Simulation summary

With DFT (LDA), we obtain for In₂ScGaAl₄N₈ (Cm) an E_mix (ref. InGaAl₂N₄ and InScAl₂N₄, both Pm) of 6.955 meV atom⁻¹.